DFT results

Q: What does r2SCAN+rVV10 give for wurtzite AlN with Sc on 41.7% of the cation sites, with the dopants filling whole columns along c (stress-free, Al28Sc20N48 cell)?
A: The effective coordination number of Al is 4.0, the mean bond length of Al is 1.902 Å, the effective coordination number of Sc is 4.0, the mean bond length of Sc is 2.091 Å, the effective coordination number of N is 3.8 and the mean bond length of N is 1.959 Å.

Q: What does r2SCAN+rVV10 give for (Ga, Y)-codoped w-AlN with Ga on 16.7% and Y on 16.7% of cation sites (zero stress, one Al$_{32}$Ga$_8$Y$_8$N$_{48}$ special quasirandom structure (SQS))?
A: The effective coordination number of Al is 4.0, the mean bond length of Al is 1.908 Å, the effective coordination number of Ga is 4.0, the mean bond length of Ga is 1.963 Å, the effective coordination number of Y is 4.0 and the mean bond length of Y is 2.205 Å.